First-principles data

With LAK on r2SCAN geometries, we obtain for a Zn atom (bonded to 3 O and 1 H; to 3 O without the defect; 1.89 Å from the defect) at an O vacancy holding two H (charge 0; as two H on metals; the missing O was bonded to 2 In and 1 Ga; nearest metals Ga at 1.8 Å, In at 2.3 Å, Zn at 2.8 Å, In at 2.9 Å and Zn at 3.5 Å) in a-InGaZnO4 model prepared by cooling at 270 K/ps (remark: such values missed their lab check; a learned potential made the glass; includes a lasting rearrangement of the glass) a ⁶⁷Zn quadrupolar coupling constant C_Q of 44.3 MHz.